Computed values

[DFT-r2SCAN] rock-salt lead(II) selenide, lead-site palladium (Pd_{Pb}), 1/16 substitution: a-axis length = 6.129 Å, avg. dopant–NN distance (6 neighbors) = 2.822 Å, ΔV/V (per-atom volumes) = -2.338 %
[HISS] TiSn2S2Se4 (space group C2/m), two-dimensional (2D) nanosheet, 2L: calculated minimum direct band gap = 1.510 eV
[DFT-HSE06] Cs2TiF4Cl2 (space group C2/m), (010)-oriented surface, 10.3-Å-thick slab: conduction band minimum below the vacuum level = 3.35 eV
[DFT-PBEsol] Na5InS4 (space group P21/m), (001)-oriented surface, 15.6-Å-thick slab: conduction band minimum below the vacuum level = 2.00 eV
[DFT-r2SCAN] Mg2AuSn (space group P4/mmm): cell volume per atom = 20.7 Å3/atom
[DFT-PBEsol] LaCuPdSb2 (space group P4/nmm), neutral copper-on-antimony antisite (Cu_{Sb}) (4-fold site), pure-element reservoirs, 40-atom supercell: formation energy E_f = 0.43 eV
[PBEsol+DMFT] Zr3CrAl2C2 (space group P3m1): maximum dynamically screened moment of a d shell in the paramagnetic state = 1.057 Bohr magnetons, largest instantaneous d-shell magnetic moment = 2.253 Bohr magnetons
[DFT-r2SCAN] Rb2ScAlF4Cl4 (space group I4/mmm): cell volume per atom = 21.1 Å3/atom